## vitreous Hf2Si2O5N2, reaction Hf-O + H2 → Hf-H + H-O of one molecule with one Hf-O bond, at one 2.17 Å bond picked as typical, with the attacked Hf bonded to 6 O and 1 N, and the leaving O to 1 Si and 2 Hf at angles of 98° and 121° to the bond, with the molecule beside it, before it reacts
r2SCAN+rVV10 results
remark: a learned potential made the glass
d(Hf–O) between the attacked and leaving atoms: 2.17 Å
Hf(attacked)–H(attacking, from the molecule) distance: 3.69 Å
internuclear distance r between the attacking and transferred H atoms of the molecule: 0.76 Å
internuclear distance r from the migrating H to the leaving-group O: 2.36 Å